formula & symmetry & case & experiment & theory & remark & result \\
\hline
BiTaO4 & C2/c & - & - & PW91 & - & formation energy per atom -2.36 eV atom⁻¹ \\
ordered Hf0.25Ti0.75O2 & C222 & -2% biaxial strain parallel to (001) & - & DFT (PBEsol) & doubtful & harmonic average of the effective mass of holes over crystal directions 2.264 m₀ \\
NaBaV2F11 & I4/m & - & - & PBE+U & - & net magnetization 0.00 μB per atom \\
CuS & P42/mmc & - & CuS (hexagonal, P63/mmc): formation enthalpy = -53 kJ/mol & DFT (PBE) & - & formation energy per atom -0.14 eV atom⁻¹ \\
K2NaCl3 & P-3m1 & -1.5% biaxial strain parallel to (0001) & - & DFT (PBE) & - & computed E_g^dir 5.052 eV \\
NiSi & P63/mmc & initially NiAs-type & NiSi (Pnma): formation enthalpy = -86.1 kJ/mol (298 K) & DFT (PBEsol) & doubtful: it includes the strain energy of another functional's geometry & formation energy per atom -0.46 eV atom⁻¹ \\
In4B2N3P3 & P3m1 & - & - & rev-vdW-DF2 & - & formation energy per atom 0.17 eV atom⁻¹ \\
ordered Sc0.25Al0.75N & P-43m & - & - & DFT (PBEsol) & - & minimum optical phonon frequency ω_min at the Γ point (imaginary modes negative) 267.6 cm⁻¹; one-third of the trace of the high-frequency dielectric tensor 5.421; long-wavelength index of refraction (isotropic average) 2.328; double refraction (n_e − n_o) 0.000 \\
PdAu & Pm-3m & lattice parameters set to PdCu values & - & DFT (PBE) & without LO-TO splitting & highest phonon wavenumber at q = 0 (without LO–TO splitting) 260 cm⁻¹ \\
GaAlAs2 & P3m1 & - & - & DFT-LDA & - & m_e* 0.08 m₀ \\
TiC & P63mc & - & - & DFT-LDA & - & DOS within ~0.2 eV of E_F 0.129 states/eV per atom \\
ScGa2AlN4 & Cmm2 & - & - & MACE-MPA-0 (machine-learned potential) & - & highest zone-center phonon frequency of the computed cell 657.5 cm⁻¹; total-energy difference E − E(ordered P4mm) -13.29 meV/atom \\